At the r2SCAN+rVV10 level, an isolated slab with 6 metal-atom layers built from bulk P21/c Hf₀.₅Zr₀.₅O₂ in the (010) orientation (Hf/Zr/Hf/Zr plane sequence, 2 substitutional NH on O sites per side per 27 Å² cell) (remark: not checked against measurements) shows a surface energy σ (mean of both faces, relative to the crystal and free NH3 and H2O at 0 K) of 2.96 J/m2, a formation energy relative to bulk monoclinic P21/c and gas-phase NH₃ and H₂O at 0 K of 819.3 meV per cation and an E_sub per O replaced by NH (referenced to the clean slab, NH₃ consumed, H₂O formed, negative if favored) of 1.059 eV.
At the HSE06 on r2SCAN+rVV10 geometries level, an isolated slab with 4 metal-atom layers built from bulk P21/c HfO₂ in the (010) orientation (clean slab) (remark: not checked against measurements; it may have no barrier to the lower form; only metastable) shows a surface energy σ (mean of both faces) of 2.03 J/m2, a ΔE vs. bulk monoclinic (P21/c) of 833.8 meV per cation and an absolute value of the vacuum-level discontinuity across the film of 0.01 eV.
At the LDA on rescaled PBEsol geometries level, the (331) surface of NiSi2 (fluorite structure, unreconstructed, terrace ending in a whole Si-Ni-Si layer, vicinal to (111), lowest-energy edge termination in PBEsol at midway chemical potentials, whose least coordinated atom is Ni with 6 neighbours, stoichiometric) (remark: not checked against measurements) shows a surface energy σ of 1.42 J/m2.
According to HSE06 on r2SCAN+rVV10 geometries, a free-standing (0001) film of 6 cation layers cut from layered hexagonal (P63/mmc) ZnO (indexed on a 3.4 × 3.4 × 4.4 Å cell, bare) (remark: not checked against measurements) has a surface energy σ (mean of both faces) of 0.38 J/m2, an excess energy over wurtzite bulk (P63mc) of 211.4 meV per cation, an energy of the crystal that it was cut from relative to the bulk wurtzite (P63mc) phase of 132.1 meV per cation and an absolute value of the vacuum-level discontinuity across the film of 0.02 eV.